Boltzmann equation in r²SCAN+U predicts that monoclinic Mn3KO6 (C2/c, No. 15) has a share of the lattice thermal conductivity that is tunnelling between modes at 300 K by the Boltzmann equation in r2SCAN+U of 10.14 % and a mean width of the phonons, as a share of their frequency, at 300 K by the Boltzmann equation in r2SCAN+U of 1.36 %. r2SCAN meta-GGA gives monoclinic Bi3Pt2Sb (P2_1, No. 4) a ratio of the second-greatest to the greatest of the three principal plasma energies of 0.94, a share of sunlight that a flat surface absorbs of 38 %, a plasmonic quality −ε1/ε2 at 1550 nm of 0.00, a reflectance at 1550 nm of 59 % and a contrast of the reflectance between polarisations at 1550 nm of 1 points. r²SCAN+U+rVV10 gives triclinic W5Li7O16 (P1, No. 1) (remark: without LO-TO splitting) a highest zone-center phonon of 913 cm-1. PBEsol, from the optical spectrum gives LaPd5 (P6/mmm) (wavelength: 633, thickness: 10) a plasma energy of the free electrons of 4.09 eV. r²SCAN+rVV10 predicts that Sn3S4 (C2/m) has a formation energy of -0.4 eV/atom. Meep, on r²SCAN gives trigonal Co3Mn2Si (P-3m1, No. 164) a wire-grid extinction ratio at 365 nm of 38.5 dB and a wire-grid transmittance at 365 nm of 66 %. r²SCAN+U predicts that triclinic Ti7Fe13O30 (P1, No. 1) has a formation energy of -2.3 eV/atom. Boltzmann equation in r²SCAN predicts that orthorhombic Li2B2S5 (Cmcm, No. 63) has a share of the lattice thermal conductivity that is tunnelling between modes at 300 K by the Boltzmann equation in r2SCAN of 9.00 %, a ratio of the best direction's lattice thermal conductivity to the worst's at 300 K by the Boltzmann equation in r2SCAN of 1.47, a lattice thermal conductivity in its worst direction at 300 K by the Boltzmann equation in r2SCAN of 1.75 W/(m K), a mean width of the phonons, as a share of their frequency, at 300 K by the Boltzmann equation in r2SCAN of 3.10 % and a mean lattice thermal conductivity in r2SCAN at 300 K of 2.28 W/(m K). r²SCAN+rVV10 predicts that rhombohedral BiY5P4 (R-3m, No. 166) (remark: without scattering by electrons; metallic, and in good metals electrons carry most of the heat; the lattice part leaves out scattering by electrons, so may be too high) has a lattice thermal conductivity along a at 300 K by the Boltzmann equation in r2SCAN of 8.68 W/(m K), a lattice thermal conductivity along b at 300 K by the Boltzmann equation in r2SCAN of 8.68 W/(m K), a lattice thermal conductivity along c at 300 K by the Boltzmann equation in r2SCAN of 5.07 W/(m K), a mean lattice thermal conductivity with one isotope of each element at 300 K by the Boltzmann equation in r2SCAN of 7.48 W/(m K) and a lattice thermal conductivity in its best direction at 300 K by the Boltzmann equation in r2SCAN of 8.68 W/(m K). r2SCAN meta-GGA gives tetragonal RhNiTeO6 (P4_2nm, No. 102) a largest atomic moment of 1.70 μB, a magnetisation of 0.37 T and a lead of parallel spins over the best other order of 4 meV per magnetic atom. r2SCAN meta-GGA predicts that monoclinic Cu4Ba3As4 (C2/m, No. 12) has a bulk modulus of 44 GPa. PBE0 predicts that tetragonal NbCu2LaBa2O8 (I4/mcm, No. 140) has a largest atomic moment of 0.68 μB, a magnetisation of 0.00 T and a lead of parallel spins over the best other order of -136 meV per magnetic atom. r²SCAN+U predicts that Sr2CuTeO6 (I4/m) has a density of 6.11 g/cm³ and an energy above competing phases of -12 meV/atom. Meep, on r²SCAN+rVV10 predicts that monoclinic BiPdCs (P2_1/m, No. 11) has a wire-grid extinction ratio at 193 nm of 10.4 dB and a wire-grid transmittance at 193 nm of 23 %. r2SCAN meta-GGA predicts that the (100) surface of BiSc(PO4)2 (I-4m2) has a surface energy of 0.5 J/m2. r2SCAN meta-GGA gives Sr3Fe2O5 (Immm) (remark: without scattering by spins) a lattice thermal conductivity along a at 300 K by the Boltzmann equation in r2SCAN of 3.85 W/(m K), a lattice thermal conductivity along b at 300 K by the Boltzmann equation in r2SCAN of 6.32 W/(m K), a lattice thermal conductivity along c at 300 K by the Boltzmann equation in r2SCAN of 4.82 W/(m K), a mean lattice thermal conductivity with one isotope of each element at 300 K by the Boltzmann equation in r2SCAN of 5.01 W/(m K) and a lattice thermal conductivity in its best direction at 300 K by the Boltzmann equation in r2SCAN of 6.32 W/(m K). r²SCAN+U with independent particles and r²SCAN+U's gap, at long wavelengths predicts that tetragonal Fe7Zn2O12 (I4_1/amd, No. 141) has a long-wave birefringence by independent particles of 0.002 and a long-wave refractive index by independent particles of 2.28. r2SCAN meta-GGA predicts that the (10-11) surface of rhombohedral NbTa3Li4O12 (R3, No. 146) has a surface energy of 1.3 J/m2. Boltzmann equation in r²SCAN gives monoclinic Mo3N2 (C2/m, No. 12) (temperature: 300) (remark: without scattering by electrons; metallic, and in good metals electrons carry most of the heat; the lattice part leaves out scattering by electrons, so may be too high) a mean lattice thermal conductivity in r2SCAN at 300 K of 18.5 W/(m K), a lattice thermal conductivity in its worst direction at 300 K by the Boltzmann equation in r2SCAN of 17.48 W/(m K) and a ratio of the best direction's lattice thermal conductivity to the worst's at 300 K by the Boltzmann equation in r2SCAN of 1.12. r2SCAN meta-GGA gives orthorhombic Cr2Nb2C3 (Cmcm, No. 63) a volume of 11 Å³/atom. PBEsol, for the best-conducting or the mean polarisation gives MgCu4Sn-type Ni4MgY (wavelength: 800, thickness: 10) (remark: above a zero of ε1 at 0.41 eV that is too damped to count) an energy of the lowest plasmon for the best-conducting or the mean polarisation of 8.31 eV. r2SCAN meta-GGA gives tetragonal Zn2GeS4 (I-4, No. 82) a static dielectric constant of 9. Boltzmann equation in r²SCAN+U predicts that ZnFeF4 (Cmmm) (remark: without scattering by spins) has a ratio of the best direction's lattice thermal conductivity to the worst's at 300 K by the Boltzmann equation in r2SCAN+U of 1.42, a lattice thermal conductivity in its worst direction at 300 K by the Boltzmann equation in r2SCAN+U of 6.05 W/(m K), a mean lattice thermal conductivity at 300 K by the Boltzmann equation in r2SCAN+U of 6.97 W/(m K) and a mean lattice thermal conductivity in r2SCAN+U at 300 K in grains of 20 nm of 4.13 W/(m K). r²SCANh predicts that tetragonal Zr3SiO8 (I-42m, No. 121) has a volume of 11 Å³/atom.